First-principles data

At the N12-SX level, Au substituting for Al in Al2O3 in Pbcn (1 in 16) shows a calculated largest Eg near the Fermi energy of 2.932 eV, a calculated energy gap between occupied and unoccupied states of 2.314 eV, a total spin moment per cell of 2 μB and a maximum atom-resolved spin moment of 0.976 μB. In the lab, undoped Al2O3 (phase not stated) shows a band gap of 8.8 eV.

According to r2SCAN+SOC, Ca3SrZn8 in P3m1 has a density of states within about 0.4 eV of the Fermi energy of 0.436 states/eV per atom.

According to SOGGA, Mo2Nb2V3(0001) surface in R-3m (12.5 Å film) has a calculated band-gap energy of 0.0 eV.

According to r²SCAN, a neutral O vacancy (next to 3 Pd) in a sheet of Pd2GeO6 (27-atom cell, from the pure elements) has a formation energy of 1.8 eV.

According to GGA-PBEsol, CV2(001) surface in Pbcn (12.5 Å film) has a WF of 3.4 eV.

At the r²SCAN level, the (110) surface of Rh3PtAl4 in P4/mmm (10.4 Å film) shows an average nearest-neighbor distance ⟨dNN⟩ of 2.550 Å, a film thickness (nucleus to nucleus) of 8.479 Å and a minimum nearest-neighbour distance of 2.477 Å.

At the r²SCAN level, CaNbO8VZr in I-4m2 shows a ΔHf of -3.1 eV/atom.

At the HSE06+D3(BJ) level, Se6VZr2 in C2/m shows a calculated band-gap energy of 0.0 eV.

According to HSE, Mg2Rh2Zn(100) surface in P4/mbm (12.9 Å film) (remark: doubtful) has a density of states within about 0.2 eV of the Fermi energy of 0.192 states/eV per atom.

At the WC level, Al6Co5Fe(010) surface in Cmmm (18.0 Å film) (remark: doubtful: it includes the strain energy of another functional's geometry) shows an E_surf of 2.7 J/m2.

According to GGA-PBEsol, AsBiSr3 in Pmmn has an aggregate shear-wave velocity VS of 1.980 km/s and a Debye characteristic temperature from elastic data of 199.7 K.

According to r²SCAN, a neutral C monovacancy (V_C) in CHf4N3 in C2/m (48-atom cell) has a mean outward NN displacement Δr around the defect of 0.087 Å and a maximum change in position of a host atom of 0.097 Å.

At the PET-OMat-S (machine-learned potential) level, Al2FeMn3Zn2 in Fmmm shows a cell volume per atom of 13 Å3/atom.

According to r2SCAN+rVV10, the (001) surface of Zr2TaGe6 in C222 (13.9 Å film) has an E_surf of 1.8 J/m2.

At the HSE level, the (110) surface of LiScPdGe in F-43m (4.4 Å film) shows a calculated band-gap energy of 0.0 eV.

At the r²SCAN level, the (110) surface of Ag4Zn2Ga5 in C2/m (8.7 Å film) shows an E_surf of 0.7 J/m2.